Calculated properties

the gas-phase reaction [Cu(OtBu)]2 → 2 Cu(OtBu) was studied in PBE0-D3(BJ) (remark: not checked against measurements), where its ΔH_diss(298 K) equals 224.5 kJ mol⁻¹ and its entropy change of the reaction at 298 K and 1 bar equals 190 J/(mol K).
Within PBE0-D3(BJ), the gas-phase reaction [Ti(vinyl)4]2 → 2 Ti(vinyl)4 (remark: not checked against measurements) is found to have a ΔH_diss(298 K) of 41.0 kJ mol⁻¹ and an entropy change of the reaction at 298 K and 1 bar of 268 J/(mol K).
Within ωB97M-V//PBE0-D3(BJ), the gas-phase reaction [Li(NMe2)]2 → 2 Li(NMe2) (remark: not checked against measurements) is found to have a ΔH_diss(298 K) of 229.9 kJ mol⁻¹, a Δ_rG (298 K, 1 bar) of 179 kJ mol⁻¹, a Δ_rG (500 K, 1 bar) of 143 kJ mol⁻¹ and a Δ_rG (700 K, 1 bar) of 108 kJ mol⁻¹.
Within ωB97M(2)//PBE0-D3(BJ), the gas-phase reaction [Y(SMe)3]2 → 2 Y(SMe)3 (remark: not checked against measurements) is found to have a ΔH_diss(298 K) of 317.4 kJ mol⁻¹.